First-principles data

At the rev-vdW-DF2 level, Be1 Br4 Mg1 (space group Cmcm, orthorhombic) shows a formation enthalpy of -1.22 eV per atom.
At the DFT-r2SCAN level, B2 Gd3 N4 (space group Immm, orthorhombic) shows a formation enthalpy of -1.55 eV per atom.
At the LAK level, As5 Cu1 Hg1 Si3 (space group P1, triclinic) shows a computed smallest vertical gap minus band gap with the Lebeda–Aschebrock–Kümmel (LAK) functional of 0.08 eV.
At the DFT-HSE06 level, AuCrTeSe (space group R3m) shows a computed Eg of 0.77 eV.
According to HSE06+D3, zinc-blende CdS (space group F4̄3m, cubic) has a magnetic moment of 0.00 μB/atom.
According to DFT-r2SCAN, GdMn2B6 (space group Immm) has a shear modulus G of 179.5 GPa and an E of 416 GPa.
According to DFT-HSE06, B2 F2 O4 Zr1 (space group Amm2, orthorhombic) (remark: without LO-TO splitting) has a highest phonon wavenumber at q = 0 (without LO–TO splitting) of 1465 cm⁻¹.
According to DFT-r2SCAN, O2 Sr1 Zn1 (space group P3₁21, trigonal) has a bulk modulus of 102 GPa.
According to a learned potential, which relaxed it where DFT didn't, Ru6Ge5Sb3 (space group P1) has a MLFF-relaxed volume of 16.91 Å³ per atom, a formation energy from geometry optimization with a machine learning interatomic potential alone of -0.280 eV per atom and a ML-potential energy above competing phases at the potential's own optimised structure of 67 meV per atom.
According to DFT-r2SCAN, Cd1 Mg1 O2 (space group Pna2₁, orthorhombic) has a ρ of 5.06 g cm⁻³, a signed distance to the hull of all other phases (positive above) of 92 meV per atom and a cohesive energy of the solid of 4.14 eV per atom.
According to DD-r2SCANH with spin-orbit coupling, Mo1 O8 Tl2 W1 (space group P3, trigonal) has an Eg^dir − Eg (DD-r2SCANH) of 0.16 eV.
According to phonons alone in PBEsol, at 300 K, LaIrAs (space group I41md) has an electron mean free path at 300 K of 1.8 nm.
At the DFT-r2SCAN level, Pb2LuSbO6 (space group C2/c) shows a magnetic moment of 0.00 μB/atom.
According to phonons alone in r2SCAN, at 300 K, Al1 C1 Lu1 (space group Cmcm, orthorhombic) has a mean free path of conduction electrons at 300 K with the r2SCAN meta-GGA of 23.3 nm.
According to HSE06 with spin-orbit coupling, Br4 O1 W1 (space group I4, tetragonal) has a fraction of the CBM spin texture along a single axis (HSE06) of 50 %, a CB-edge spin splitting Δc from HSE06 of 14 meV, an Eg (HSE06+SOC) of 1.57 eV, a single-axis spin fraction at the valence band edge in HSE06 of 100 %, a HSE06 spin-splitting energy ΔE at the VBM of 8 meV and a HSE06 linear spin-splitting constant α_CBM of 0.27 eV Å.
At the DFT-HSE06 level, Ca2 Mo1 N4 Zn1 (space group I4̄, tetragonal) shows a computed Eg of 3.46 eV.
According to r2SCAN+rVV10, Bi2MgI2 (space group R-3m) has a formation enthalpy of -0.68 eV per atom.
According to r2SCAN+rVV10, Ga2 Se4 Zn1 (space group P4̄2m, tetragonal) has a ρ of 5.24 g cm⁻³, a signed distance to the hull of all other phases (positive above) of 7 meV per atom and a cohesive energy of the solid of 3.40 eV per atom. Measurements on Ga2 Se4 Zn1 (defect chalcopyrite or defect stannite) find a density of 5.13 g/cm³ (298 K).
According to DFT-r2SCAN, As2 Cu3 K2 Na1 (space group R3m, rhombohedral) has a volume per atom of 22.6 Å³ per atom.
According to DFT-HSE06, Ge2 Ni1 Se4 (space group P2/m, monoclinic) has a computed Eg (direct) of 1.86 eV.
At the DFT-r2SCAN level, Al1 B4 Hf1 (space group P6/mmm, hexagonal) shows a ρ of 7.48 g cm⁻³, a signed distance to the hull of all other phases (positive above) of 91 meV per atom, a cohesive energy of the solid of 6.26 eV per atom and a density of states at the Fermi level of 0.21 per eV per atom.
According to DFT-HSE06, Ag1 Li3 Mo1 O5 (space group Cc, monoclinic) has a computed Eg (direct) of 3.16 eV.
At the DFT-r2SCAN level, F1 Lu1 S1 (space group R3̄m, rhombohedral) shows a maximum phonon frequency ω_max at the Gamma point (no NAC) of 472 cm⁻¹, a Raman shift of the strongest line from 120 to 400 cm⁻¹ of 221 cm⁻¹, a Raman efficiency of the most intense line between 120 and 400 cm⁻¹ of 277.4 10⁻⁹ per cm and steradian, a total Raman dS/dΩ (non-LO modes, 120–400 cm⁻¹) of 339.1 10⁻⁹ per cm and steradian and a peak area of the strongest Raman mode in the 120–400 cm⁻¹ region normalized to the area of the entire spectrum of 81 %.
According to r2SCAN, of the electrons alone, at long wavelengths, Br2 Ca1 O4 (space group C2/m, monoclinic) has a refr. index of 2.027 and a birefringence δ of 0.585.